DFT results

At the r2SCAN level, a (11-20) slab of SrAu3 intermetallic (R-3m) (4.7 Å thick film) shows a mean nearest-neighbour distance of 2.841 angstrom, a distance between the top and bottom atomic planes of the slab of 2.801 angstrom and a minimum interatomic distance of 2.765 angstrom. According to HSE06, lithium manganese zirconium selenide (Li2MnZrSe4) (P2/m) (remark: not the ground state) has a mean density of states in a window of roughly ±0.4 eV centred on E_F of 0.019 states/eV per atom and a maximum local spin moment of 4.591 μB. According to r2SCAN, a neutral Pd vacancy (site 1 of 3) in calcium palladium copper arsenide (Ca2Pd4CuAs3) (P-4m2) (periodic cell with 30 atoms) has a mean density of states in a window of roughly ±0.4 eV centred on E_F of 0.472 states/eV per atom. At the LDA level, ScNi2Al2 intermetallic (P4/nmm) shows a mean density of states in a window of roughly ±0.2 eV centred on E_F of 0.670 states/eV per atom. According to r2SCAN, the (101) surface of ScHf4Rh5 (P4/mmm) (6.3 Å film) has an E_vac − E_F of 3.98 eV. According to PBEsol, a (100) slab of ordered Ga0.7Al0.3 (C2/m) (22.2 Å thick film) has a γ_surf of 0.82 J/m2. At the HSE06 level, a neutral Ti-on-Nb antisite (site 3 of 3) in Nb3TiC2Sn2 (P3m1) (32-atom cell) shows a mean density of states in a window of roughly ±0.4 eV centred on E_F of 0.404 states/eV per atom. According to PBEsol, a (100) slab of YPd2Zn4 intermetallic (P4_2/mnm) (7.3 Å thick film) has a γ_surf of 1.61 J/m2. According to r2SCAN, titanium hafnium niobium carbide (TiHf2NbC4) (R3m) has an enthalpy of formation of -1.00 eV/atom. According to r2SCAN, a neutral Ba vacancy (4-fold site) in Ba3AuGa intermetallic (Fmmm) (periodic cell with 30 atoms) has a mean density of states in a window of roughly ±0.4 eV centred on E_F of 0.785 states/eV per atom. At the rev-vdW-DF2 level, a substitutional As impurity at the Se site in Sn3Ge4SeTe6 (R3m) (1 out of 4) (remark: doubtful: it includes the strain energy of another functional's geometry) shows a substitution energy E_sub of 0.96 eV. At the r2SCAN level, Ni substituting for Co in Ru6CoAg (P4/mmm) (1 in 4) shows an a-axis lattice constant of 3.777 angstrom, a c-axis length of 7.580 angstrom, an average distance from the impurity site to the 12 nearest atoms of 2.637 angstrom and an atomic volume change ΔΩ/Ω_0 of 0.151 %.